gas-phase reaction Al(CH3CH(CH3)O)(CH3)2 + Si(OOH)(OSiH3)3 → Al(OOSi(OSiH3)3)(CH3CH(CH3)O)(CH3) + CH4, second reactant: a molecular model of a hydroperoxide; surface modeled: silica | PW6B95-D3(BJ)//ωB97X-D3(BJ) (remark: not checked against measurements; the new group bends back onto the metal, which a surface may not allow) | molar reaction enthalpy Δ$_r$H at T = 298 K -201.6 kJ mol⁻¹
gas-phase reaction SbH2(iBu) → SbH + isobutane | ωB97M-V//PBE0-D3(BJ) (remark: not checked against measurements) | ΔH(298 K) of reaction 61.2 kJ mol⁻¹ | Gibbs free energy of reaction at 298 K and 1 bar 23 kJ mol⁻¹ | Gibbs free energy of reaction at 500 K and 1 bar -4 kJ mol⁻¹ | Gibbs free energy of reaction at 700 K and 1 bar -31 kJ mol⁻¹